Simulation summary

At the HSE06 + spin-orbit coupling level, electron carriers in Ag3SbSe4 [I-42m] shows a Seebeck coefficient at 900 K (doping 1e+18 per cm³) of -208 μV/K, a Seebeck coefficient at 900 K (doping 1e+19 per cm³) of -187 μV/K and a Seebeck coefficient at 900 K (doping 1e+20 per cm³) of -120 μV/K. According to r2SCAN + spin-orbit coupling, electron carriers in thallous tungstate (Tl2WO4) [P-3m1] has a Seebeck coefficient at 900 K (doping 1e+18 per cm³) of -754 μV/K, a Seebeck coefficient at 900 K (doping 1e+19 per cm³) of -556 μV/K, a Seebeck coefficient at 900 K (doping 1e+20 per cm³) of -357 μV/K and a Seebeck coefficient at 900 K (doping 1e+21 per cm³) of -159 μV/K. At the HSE06 + spin-orbit coupling level, electrons in Sn3Se2S2 [C2/m] shows a Seebeck coefficient at 900 K (doping 1e+18 per cm³) of -520 μV/K, a Seebeck coefficient at 900 K (doping 1e+19 per cm³) of -361 μV/K, a Seebeck coefficient at 900 K (doping 1e+20 per cm³) of -179 μV/K and a Seebeck coefficient at 900 K (doping 1e+21 per cm³) of -91 μV/K. At the HSE06 + spin-orbit coupling level, p-type carriers in BiO3Sr [R-3c] shows a Seebeck coefficient at 900 K (doping 1e+18 per cm³) of 7 μV/K, a Seebeck coefficient at 900 K (doping 1e+19 per cm³) of 7 μV/K, a Seebeck coefficient at 900 K (doping 1e+20 per cm³) of 7 μV/K and a Seebeck coefficient at 900 K (doping 1e+21 per cm³) of 7 μV/K. According to HSE06 + spin-orbit coupling, electron carriers in As2Ba5O2 [Ima2] has a Seebeck coefficient at 900 K (doping 1e+18 per cm³) of -554 μV/K, a Seebeck coefficient at 900 K (doping 1e+19 per cm³) of -361 μV/K, a Seebeck coefficient at 900 K (doping 1e+20 per cm³) of -196 μV/K and a Seebeck coefficient at 900 K (doping 1e+21 per cm³) of -79 μV/K. According to r2SCAN + spin-orbit coupling, electrons in Mg2CoH5 [P4/nmm] (remark: The undoped crystal's own electrons and holes change the coefficient by 10 μV/K or more up to 10¹⁹ per cm³ at 600 K and up to 10²⁰ at 900 K, and the second set's often at heavier doping and lower temperature too. Those values hang on the gap, and on giving electrons and holes the same relaxation time. r2SCAN usually makes a gap too narrow. HSE06 gives these bands a gap of 1.32 eV) has a Seebeck coefficient at 900 K (doping 1e+18 per cm³) of -172 μV/K, a Seebeck coefficient at 900 K (doping 1e+19 per cm³) of -213 μV/K, a Seebeck coefficient at 900 K (doping 1e+20 per cm³) of -249 μV/K and a Seebeck coefficient at 900 K (doping 1e+21 per cm³) of -100 μV/K. According to HSE06 + spin-orbit coupling, p-type carriers in trithorium tetraphosphide (Th3P4) [I-43d] has a Seebeck coefficient at 900 K (doping 1e+18 per cm³) of -63 μV/K, a Seebeck coefficient at 900 K (doping 1e+19 per cm³) of 266 μV/K, a Seebeck coefficient at 900 K (doping 1e+20 per cm³) of 343 μV/K and a Seebeck coefficient at 900 K (doping 1e+21 per cm³) of 167 μV/K. At the HSE06 + spin-orbit coupling level, electrons in BaTa2O3(AsO4)2 [R-3m] shows a Seebeck coefficient at 900 K (doping 1e+18 per cm³) of -636 μV/K, a Seebeck coefficient at 900 K (doping 1e+19 per cm³) of -438 μV/K, a Seebeck coefficient at 900 K (doping 1e+20 per cm³) of -247 μV/K and a Seebeck coefficient at 900 K (doping 1e+21 per cm³) of -132 μV/K.